Calculated properties

At the GGA-PBEsol level, LaYO₃ (P3m1, no. 156) (at 6 GPa) (remark: without LO-TO splitting) shows an ω_max(Γ) of 510 cm-1.